DFT results

Task: estimate the DD-PBE0 result for V_O in a-In-Hf-Zn-O (In:Hf:Zn = 3:1:2) (remark: a learned potential made the glass; leaves out levels buried in the valence band; some of its traps are shallow in r2SCAN, and may ionise in a larger cell).
Answer: standard deviation over sites of the occupied Kohn-Sham defect level, charge 0 0.48 eV

Q: What does DD-PBE0 on r²SCAN+rVV10 geometries give for perovskite SrHfO3 with 1 Bi for Sr and 1 K for Sr in 8 formula units (lowest arrangement found, stress-free, space group Pm) (remark: not checked against measurements)?
A: The computed band-gap energy is 6.09 eV.

Q: What does r²SCAN+rVV10 give for the band of the Si-O stretch of O bonded to Si and two Y (one mode per cell) at the reacting site after the step O-H* + SiMe3(NMe2) → O-SiMe3* + HNMe2 on hydroxylated cubic bixbyite Y2O3(111) at a bridging OH coverage of 3.1 per nm² (cell area 1.9 nm²) (remark: not checked against measurements; the product may have lower forms)?
A: The IR intensity per cell from the dynamic dipole normal to the surface is 160 km/mol.

Q: What does r²SCAN give for interstitial magnesium (Mg(i)) diffusion in hexagonal MoC in P-6m2, hexagonal (remark: not checked against measurements)?
A: The migration energy in the (001) plane is 1.78 eV, the upper-bound activation energy for migration in three dimensions is 3.68 eV and the highest saddle-point energy along the Mg diffusion path relative to bulk Mg is 9.71 eV.

Task: estimate the optB86b-vdW on r²SCAN geometries result for dissolved Pd in ZrC in Fm-3m (rich limits set by the pure elements or spontaneous vacancies, ignoring other compounds) (remark: not checked against measurements).
Answer: equilibrium E_a for interstitial diffusion from the ground-state site, Zr-rich 5.73 eV and equilibrium E_a for interstitial diffusion from the ground-state site, C-rich 4.63 eV

Q: What does RPBE give for orthorhombic Mo2C in Pbcn, orthorhombic (ζ-Fe2N structure type, a < c < b setting, uniaxial tensile stress along [001] with all other stress components relaxed to zero)?
A: The true stress at 1% elongation is 3.61 GPa, the true stress at 2.5% elongation is 8.72 GPa, the true stress at 5% elongation is 16.3 GPa, the true stress at 7.5% elongation is 22.7 GPa, the true stress at 10% elongation is 27.6 GPa and the true stress at 12.5% elongation is 31.0 GPa.

Task: estimate the r²SCAN+rVV10 on r²SCAN geometries result for a single interstitial Na atom in a-HfSiO4 (net charge +1, Fermi energy at midgap, cell average over ground-state sites) (remark: not checked against measurements; a learned potential made the glass; the glass settled further in some cells).
Answer: solution energy with respect to elemental bulk Na -2.84 eV and dissolution energy with respect to a free Na atom -3.98 eV

Task: estimate the PBEsol on HSE06 geometries result for a complex of a nitrogen monovacancy and substitutional boron on the aluminum site in w-AlN (charge 0, spin 1/2, about Cs symmetry, nucleus: Al with 4 N at 1.88 to 1.91 Å, 2.87 Å from the atom with the most spin, mean of 2 alike, the higher in isotropic coupling's size of 2 such) (remark: the isotropic part lacks core polarization).
Answer: ²⁷Al isotropic hyperfine coupling constant 40.0 MHz and ²⁷Al anisotropic hyperfine constant b (A∥ = a + 2b) 1.88 MHz

Task: estimate the r²SCAN+rVV10//rev-vdW-DF2 result for Mo(C6H6)_ad → Mo_ad + C6H6_ad on O/Mo(321) (16.2 preadsorbed O atoms/nm²) (surface cell area 1.11 nm²) (remark: this method puts whole depositions too far uphill; an adsorbed state may be short-lived).
Answer: energy of reaction with all species adsorbed separately 2.10 eV

Task: estimate the ωB97M-V/C-PCM//B3LYP-D4 with no outer waters and a literature proton hydration energy result for the deprotonation of [Ce(C2HO4)(H2O)7]²⁺ in water to give [Ce(C2O4)(H2O)7]⁺ and H⁺ (ligand, in any protonation state: oxalate) (remark: the same calculation in ωB97M-V/SMD missed its lab check).
Answer: acid dissociation exponent at 25 °C -4.5

Q: What does r²SCAN on HSE06 geometries give for a complex of substitutional silicon on the boron site and substitutional beryllium on the boron site in hexagonal BN (at the measured lattice, charge -1, spin 1/2, about C1 symmetry, nucleus: Be with 3 N at 1.54 to 1.58 Å, part of the defect, 2.51 Å from the atom with the most spin) (remark: this charge is never the stable one)?
A: The ⁹Be isotropic hyperfine interaction constant a is 0.37 MHz, the ⁹Be dipolar HFC constant A_dip (A∥ = A_iso + 2A_dip) is -0.42 MHz, the e²qQ/h (⁹Be) is 2.32 MHz and the Voronoi spin population of the atom is 0.003 electrons.

Q: What does HSE06 (relaxed in HSE06) give for Cl interstitial in amorphous In-Zn-O (In:Zn = 1:2) (mean across sites, E_F at CBM, reservoir ½Cl2) (remark: a learned potential made the glass; not checked against measurements)?
A: The charged-state formation energy (q = -1) is -0.65 eV.

Task: estimate the r²SCAN with semicore states result for an In atom (bonded to 6 O at 2.09 to 2.37 Å) in amorphous ternary oxide containing indium and gallium in a mole ratio of 3 to 1 (melt-quench model no. 6, without defects) (remark: such values missed their lab check, which had only other elements; a learned potential made the glass).
Answer: QCC C_Q for In-115 111 MHz

Q: What does RPBE//rev-vdW-DF2 give for the decomposition of W(CH3)6* to W(CH2)(CH3)5* + H* over silicon-terminated tetragonal WSi2(112) with preadsorbed tungsten (18.5 atoms/nm²) (surface cell area 1.24 nm²) (remark: the layer is metastable; only an estimate, as no saddle converged; the clean surface's value is doubtful; further bonds break past the saddle; it binds differently on the clean surface)?
A: The transition-state energy relative to that on the clean surface, both referenced to the gas phase is -3.87 eV.

Q: What does r²SCAN+rVV10 give for a HfSSe-on-HfSe2 heterobilayer at a fractional upper-layer shift of 5/6 of the long unit-cell diagonal from the AbC CaB registry, HfSSe ordered Se-Hf-S bottom to top (sites lettered from the bottom, anions upper-case, strained to a shared lattice, AbC AbC at 1/3) (remark: not checked against measurements)?
A: The relative stacking energy (AbC AbC taken as zero) is 55.33 meV per unit cell, the van der Waals gap (distance between facing atomic planes) is 3.514 Å and the dipole potential step (upper vacuum relative to lower vacuum) is 70.5 mV.

Q: What does rev-vdW-DF2 give for SiH3Cl* dissociation to SiH3* + Cl* on the Ru/Si termination of CsCl-type RuSi(110), Cl-precovered at 7.2 nm⁻² (surface cell area 0.97 nm²) (remark: not checked against measurements; the layer rearranges into a higher form than its reference, and a lower one may exist)?
A: The energy of reaction with all species adsorbed separately is 0.42 eV.